Compound & Symmetry & Case & Method & Result \\
\hline
Sr2BaNa3Sb2As & Amm2 & - & r2SCAN+rVV10 & ΔH_f -1.0 eV atom⁻¹ \\
PaCa2K3Se6 & C2/m & - & r2SCAN+rVV10 & Bader partial charge averaged over K sites 0.80 e; Bader partial charge averaged over Ca sites 1.50 e; Bader partial charge averaged over Pa sites 2.21 e; Bader partial charge averaged over Se sites -1.27 e \\
NiScSi & Pnma & - & r2SCAN meta-GGA & Bader partial charge averaged over Sc sites 1.59 e; Bader partial charge averaged over Ni sites -0.91 e; Bader partial charge averaged over Si sites -0.68 e \\
ordered Rb1.5Na0.5IrO4 & C2/m & - & r2SCAN meta-GGA & mean Ir spin magnetic moment including the spin polarization it induces 0.96 Bohr magnetons \\
RhV12Ge3 & Pmmm & - & r2SCAN meta-GGA & width of the energy range where the principal components of Re ε differ in sign 0.00 eV; avg. Im ε_inter for λ from 800 to 2500 nm 62 \\
Sb2SeS2 & C2/m & 121Sb Mössbauer parameters & r2SCAN+rVV10 & mean isomer shift δ with respect to InSb -5.55 mm/s \\
SrGaOsO5 & C2/c & - & r2SCAN meta-GGA & E above hull 0.0 meV per atom; crystal binding energy relative to isolated atoms 5.40 eV atom⁻¹; theoretical density 6.79 g/cm3; E_form (SOC) -2.035 eV atom⁻¹ \\
VAt2 & P-3m1 & - & HSE06 hybrid DFT & calculated smallest direct band-gap energy E_g,dir 3.47 eV; calculated E_g (with SOC) 3.10 eV \\
Pd2NdSi & Pnma & - & r2SCAN meta-GGA & Fermi-level density of states 0.41 per eV per atom \\
Al4Au3MgBa2 & P-4m2 & - & r2SCAN meta-GGA & barium electric field gradient (V_zz) 5.08 ×10²¹ V/m²; EFG asymmetry (Ba) 0.01; Ba quadrupolar coupling magnitude 29.0 MHz; highest pure quadrupole resonance frequency of barium 14.5 MHz; magnesium electric field gradient (V_zz) -0.76 ×10²¹ V/m²; EFG asymmetry (Mg) 0.00 \\
BiIn3Pt12 & P4/mmm & - & r2SCAN meta-GGA & width of the energy range where the principal components of Re ε differ in sign 0.00 eV; avg. Im ε_inter for λ from 800 to 2500 nm 36 \\
BeZnS2 & Pna2_1 & - & r2SCAN meta-GGA & shear modulus 49.4 GPa; E-modulus 125 GPa; Poisson's ratio ν 0.26; theoretical density 3.42 g/cm3; modulus of hydrostatic compression 87.1 GPa; A_U 0.18 \\
CuSeO4 & P21/m & - & r2SCAN meta-GGA & second-order elastic constant C46 -12.8 GPa \\
C8H8CdN4S2 & C2/c & - & r2SCAN+rVV10 & minimum N–H interatomic distance 1.02 Å; minimum C–H interatomic distance 1.08 Å; minimum C–N interatomic distance 1.17 Å; nearest-neighbour spacing d(C–C) 1.39 Å; minimum C–S interatomic distance 1.63 Å; minimum Cd–N interatomic distance 2.29 Å \\
YbSiO4H2 & P2_1/c & - & r2SCAN+rVV10 & mean atoms-in-molecules (AIM) basin volume for Yb 15.4 Å³; mean atoms-in-molecules (AIM) basin volume for H 1.3 Å³; mean atoms-in-molecules (AIM) basin volume for Si 2.9 Å³; mean atoms-in-molecules (AIM) basin volume for O 16.2 Å³ \\
La4Ge3S12 & R3c & - & r2SCAN meta-GGA & S 3p orbital occupancy per atom 4.6; occupied S 3p band centre relative to the VBM -2.06 eV \\
PaBi2Cs2Te6 & C2/m & - & r2SCAN+rVV10 & electron effective mass m* 2.50 m_e \\
CaLaB12 & Fm-3m & - & r2SCAN meta-GGA & Ca-3d N(E_F) per eV per Ca atom 0.093; La-5d N(E_F) per eV per La atom 0.30; La-4f N(E_F) per eV per La atom 0.096; B-2p N(E_F) per eV per B atom 0.042 \\
Cd(CH4N2S)2(SCN)2 & P-1 & - & r2SCAN with spin–orbit coupling & valence-band spin splitting 0.00 meV; valence-band spin-splitting coefficient α 0.00 eV Å; conduction-electron spin splitting 0.00 meV; coefficient α of the linear-in-k spin splitting in the conduction band 0.00 eV Å \\
InZn2La3 & P4/mmm & - & r2SCAN meta-GGA & interband contribution to ε_2 at 0.5 eV 46; interband contribution to ε_2 at 0.75 eV 31; interband contribution to ε_2 at 1 eV 31; interband contribution to ε_2 at 1.25 eV 35; interband contribution to ε_2 at 1.5 eV 30; interband contribution to ε_2 at 2 eV 22 \\
Ni2HfLaSi2 & P-3m1 & - & r2SCAN meta-GGA & La-5d N(E_F) per eV per La atom 1.01; La-4f N(E_F) per eV per La atom 0.069; Hf-5d N(E_F) per eV per Hf atom 0.42; Ni-3d N(E_F) per eV per Ni atom 0.47; Si-3p N(E_F) per eV per Si atom 0.22 \\
Ge2SiF8 & C2/m & - & HSE06 hybrid DFT & calculated band-gap energy 6.2 eV \\
La3Si3Cl2 & C2/m & - & r2SCAN+rVV10 & second-order elastic constant C46 -3.1 GPa \\
ordered Sr0.5Ca1.5RuO4 & Iba2 & - & r2SCAN meta-GGA & transport spin polarization -100 % \\
Zn4Pt2Mg3 & P-3m1 & - & r2SCAN meta-GGA & Bader partial charge averaged over Mg sites 1.59 e; Bader partial charge averaged over Pt sites -1.99 e; Bader partial charge averaged over Zn sites -0.20 e \\
InSc3Se & P2_1/m & - & r2SCAN meta-GGA & compression modulus 73 GPa \\
AgHBr3 & P-1 & - & r2SCAN+rVV10 & in-plane conduction-band effective mass 4.4 m_e; DOS effective mass m_d* of the conduction band 5.3 m_e; electron effective density of states (Nc) at room temperature 3e+20 per cm³; gap to the next-higher conduction band 1.26 eV; effective mass of holes 1.9 m_e; in-plane hole effective mass m*_h,∥ 1.3 m_e \\
AuRbSiH6 & P1 & - & r2SCAN meta-GGA & mean atomic volume 16 Å³/atom \\
ordered Rb0.5K0.5MgH3 & P4/mmm & - & r2SCAN meta-GGA & ΔH_f -0.3 eV atom⁻¹ \\
MnAg3Br7 & Cm & - & r2SCAN+U+rVV10 & μ_0M 0.12 T; spin polarization of the density of states at the Fermi level 35 % \\
Al4Pd2Rh & Cmmm & - & r2SCAN meta-GGA & mean atomic volume 15 Å³/atom \\
InZnAsTe & R3m & - & r2SCAN+rVV10 & E above hull 10 meV per atom; crystal binding energy relative to isolated atoms 2.91 eV atom⁻¹; theoretical density 5.64 g/cm3; E_form (SOC) -0.433 eV atom⁻¹ \\